Computed values

Task: estimate the r2SCAN meta-GGA result for Ca2NbWN5 [Cmc21].
Answer: mean Bader charge (Ca) 1.53 e, mean Bader charge (Nb) 2.30 e, mean Bader charge (W) 2.43 e and mean Bader charge (N) -1.56 e